First-principles data

According to r²SCAN, an In atom (neighbours O at 2.02, 2.03, 2.09 and 2.11 Å; nearest metal Zn at 2.97 Å; 2.18 Å from the defect) at an O vacancy (charge +2; the missing O was bonded to 2 In and 1 Zn; nearest metals In at 2.2 Å, Zn at 2.3 Å, In at 2.4 Å, Ga at 3.2 Å and In at 3.5 Å) in amorphous InGaZnO4 of low density (4.75 g/cm³) (remark: such values missed their lab check, which had only other elements; a learned potential made the glass; includes a lasting rearrangement of the glass) has a quadrupole coupling C_Q of ¹¹⁵In of 326 MHz and a field-gradient asymmetry η of 0.52.